First-principles data

1. ZrCu2Zn intermetallic (Fm-3m), (110) surface, 4.3 Å slab: WC (remark: doubtful) density of states within about 0.2 eV of the Fermi level 0.664 states/eV per atom
2. CrB-type SrGe (Cmcm), Ba substituting for Sr, 1 in 16: HSE12 density of states within about 0.4 eV of the Fermi level 0.246 states/eV per atom
3. 4H-Ag (P63/mmc), (10-11) surface, 9.0 Å film: SCC-DFTB (tight binding) density of states within about 0.2 eV of the Fermi level 0.360 states/eV per atom
4. ordered Sn0.25Ge0.5Si0.25SeS (P2): revPBE0 energy of mixing from SnGe2SiSe8 and SnGe2SiS8 in the P2 structure 5.152 meV/atom
5. Ba2AuCuAs2 (barium gold copper arsenide) (P-6m2), (11-20) surface, 8.8 Å slab: r2SCAN+D3(BJ)-ATM+SOC (remark: doubtful: it includes the strain energy of another functional's geometry) surface energy 0.81 J/m2
6. Bi2Sb2Te3 (R-3m), (11-20) surface, 6.6 Å slab: HISS (remark: doubtful: it includes the strain energy of another functional's geometry) surface energy 0.38 J/m2
7. Mo3VS4Te4 (Imm2), neutral Te vacancy defect (next to 1 Mo and 2 V), simulation box of 24 atoms: HSE06 (remark: doubtful: the cells may be in different spin or electronic states, so their differences needn't come from the stated change) density of states within about 0.4 eV of the Fermi level 0.173 states/eV per atom
8. RhZn intermetallic, thin (110)-oriented layer, roughly 10 Å in thickness, outermost Rh sites occupied by Ni: HSE06 calculated band gap 0.00 eV
9. Mg5Ga4Al4 intermetallic (I4/m): SevenNet-l3i5 (machine-learned potential) (remark: without LO-TO splitting) highest zone-center phonon 225 cm-1
10. Pt5PbSi (platinum lead silicide) (P4/mmm): LDA+SOC density of states within about 0.4 eV of the Fermi level 0.238 states/eV per atom
11. Sn2PtS4Se2 (Cm), sheet, 1 layer: rev-vdW-DF2 (remark: doubtful) electron affinity 5.10 eV
12. Cs2BaCd2Te4 (P-1), Se substituting for Te (3-fold site), 1 in 12: ωB97X calculated widest gap near the Fermi level 6.200 eV, calculated gap between filled and empty levels 6.200 eV
13. TaMo5 (P-3m1): r2SCAN calculated band gap 0.00 eV
14. Mg5La4Y intermetallic (P4/mmm), (110) surface, 11.0 Å slab: vdW-DF2 (remark: doubtful) density of states within about 0.2 eV of the Fermi level 1.285 states/eV per atom
15. Sc4NiCu3 intermetallic (P4/mmm), (110) surface, 6.7 Å slab: HISS (remark: doubtful: it includes the strain energy of another functional's geometry) surface energy 1.41 J/m2
16. RhTaO4 (P2/c), Mn substituting for Rh, 1 in 4: HSE06 calculated widest gap near the Fermi level 1.705 eV, calculated gap between filled and empty levels 1.705 eV, net spin moment of the cell 4 μB, largest spin moment on one atom 3.790 μB
17. MgGa2GeN4 (I-42m), (100) surface, 4.6 Å film: PBEsol+D3 (remark: doubtful: it includes the strain energy of another functional's geometry) surface energy 3.34 J/m2
18. ordered TiS0.5Te1.5 (Pm): vdW-DF-cx density of states within about 0.4 eV of the Fermi level 0.486 states/eV per atom
19. ordered Y3GaSe0.5S5.5 (Cm): HSE06 calculated band gap 3.01 eV
20. Mo3SnS6Se2 (P3m1), As-on-S substitution (site 2 of 6), 1 of 18 replaced: r2SCAN+rVV10 lattice constant a 3.325 Å, lattice constant c 24.63 Å, mean distance from the doped site to its 3 nearest neighbours 2.551 Å, change in volume per atom -0.527 %
21. K2NaInBr4 (potassium sodium indium bromide) (P2/m), Ca-on-Na substitution, 1 of 4 replaced: r2SCAN lattice constant a 7.691 Å, lattice constant b 4.565 Å, lattice constant c 8.349 Å, mean distance from the doped site to its 6 nearest neighbours 2.944 Å, change in volume per atom 1.256 %
22. YCo2Ge2 (P4/nmm), (100) surface, 6.0 Å film: r2SCAN surface energy 1.60 J/m2
23. Sc3NO3 (P21/m), (010) surface, 4.7 Å slab: HLE16 electron affinity 4.13 eV
24. Fr2AgGaF6 (francium silver gallium fluoride) (Fm-3m): B3PW91 calculated widest gap near the Fermi level 4.968 eV, calculated gap between filled and empty levels 4.968 eV